DFT results

## substitutionally Al-doped Σ5 (310)[001] symmetric tilt GB in fcc Cu, 0.20 nm² of boundary per Al atom, tensile test along the boundary normal at T = 0 K, in-plane lattice constants held fixed, 40-site bicrystal, shortest in-plane dimension 3.6 Å, boundary separation 12 Å
RPBE results
remark: not checked against measurements; the boundary with Al rearranged before its highest stress; too small to tell from the scatter between runs
change in ideal tensile strength relative to the clean grain boundary: 2.3 %